{"compound": "rhombohedral ZrNi4Ga2Al", "space_group": "R-3m", "method": "DFT (r2SCAN)", "average QTAIM atomic volume of Zr [Å^3]": 13.8, "average QTAIM atomic volume of Ni [Å^3]": 14.9, "average QTAIM atomic volume of Ga [Å^3]": 13.3, "average QTAIM atomic volume of Al [Å^3]": 5.7}